First-principles data

the reaction N2H4* → 2 NH2* on Mo(110) precovered with 1.7 C6H6 per nm² (1.75 nm² cell) was studied in RPBE//rev-vdW-DF2 (remark: any barrier to entering the layer is left out), where its TS energy vs. gas-phase reactant equals -0.19 eV.
Within RPBE//rev-vdW-DF2, NH3(ads) → NH2(ads) + H(ads) on Me-amd-precovered (1.9 nm⁻²) Ru(0001) (1.59 nm² cell, Me-amd: N,N'-dimethylacetamidinate) (remark: any barrier to entering the layer is left out) is found to have a TS energy vs. gas-phase reactant of 0.94 eV.